formula  space group  method  result
orthorhombic KNaMoO4  No. 43  PBEsol  average volume per atom 16.6 Å^3/atom
tetragonal LaZrSb  No. 139  r2SCAN+rVV10  formation enthalpy -0.96 eV/atom